Calculated properties

When Mg3ZnO4 (R-3m) (-0.8% uniaxial strain along [1-100]) is calculated with PBEsol, the elastic strain energy is 0.586 meV atom⁻¹ and the stress along the uniaxial loading direction (positive for tension) is -2.274 GPa.
We ran r²SCAN+rVV10 on HfZrPt2Ga4 (Amm2, orthorhombic) (at 4 GPa) and found that its computed energy band gap is 0.0 eV.
We ran PBEsol on MgCN2 (R-3m, rhombohedral) (ε_biax = +2% in the (11-20) plane) and found that its cell volume per atom is 11 Å³/atom.
We ran LDA on Pd2AuIn (P4/mmm, tetragonal) and found that its density of states N(E) averaged over approximately EF ± 0.2 eV is 0.172 states/eV per atom and its average vF is 6.272 10⁵ m/s.
When Al3BN2P2 (Pm, monoclinic) is calculated with r2SCAN (remark: doubtful: the gap is so narrow that the bands may be inverted), the average electron effective mass is 0.27 mₑ.
When CrAlF6 (R-3, rhombohedral) is calculated with HSE06 (remark: without LO-TO splitting), the highest phonon wavenumber at q = 0 (without LO–TO splitting) is 689 cm-1.
When MgZn2S3 (Pmn21, orthorhombic) is calculated with PBEsol (remark: without LO-TO splitting), the highest phonon wavenumber at q = 0 (without LO–TO splitting) is 375 cm-1.
When Zn2GaPN4 (I-4, tetragonal) (ε_biax = +1% in the (001) plane) is calculated with HSE06, the unit-cell edge length a is 4.524 Å, the length of lattice vector c is 8.378 Å, the crystal density is 5.569 g/cm³, the mean NN distance is 1.790 Å, the d_min(Ga–first shell) is 1.933 Å and the maximum distance from Ga to its first-shell neighbors is 1.933 Å.
When double perovskite Sr2AlTaO6 (Fm-3m) is calculated with HSE06, the cell volume per atom is 12 Å³/atom.
We ran rSCAN on Ir2ZnAl (Fm-3m) and found that its cell volume per atom is 13 Å³/atom.
When Sn3P4 (P-43m) is calculated with r2SCAN, the crystal density is 4.510 g/cm³, the mean NN distance is 2.544 Å, the unit-cell edge length a is 5.612 Å and the mean Sn-site bond distance (CN = 4) is 2.544 Å.
We ran PBEsol on YTa2Ga4 (I4/mmm) and found that its density of states N(E) averaged over approximately EF ± 0.2 eV is 0.405 states/eV per atom.